Calculated properties

We ran r2SCAN meta-GGA on C on the As site (C_{As}) in cubic InAl₃As₄ [P-43m] (an ordered alloy) and found that its QTAIM charge of the C atom with the defect in the -1 charge state is -2.55 e. When C on the Al site (C_{Al}) in alpha-alumina is calculated with r2SCAN meta-GGA (remark: this charge state isn't settled), the QTAIM charge of the C atom with the defect in the -1 charge state is 0.77 e. When C on the Cd site (C_{Cd}) in cubic Mg₃CdTe₄ [P-43m] (an ordered alloy) is calculated with r2SCAN+rVV10, the QTAIM charge of the C atom with the defect in the +2 charge state is -0.80 e, the QTAIM charge of the C atom with the defect in the +1 charge state is -0.62 e, the QTAIM charge of the C atom with the defect in the 0 charge state is -0.44 e, the QTAIM charge of the C atom with the defect in the -1 charge state is -1.00 e and the QTAIM charge of the C atom with the defect in the -2 charge state is -1.44 e.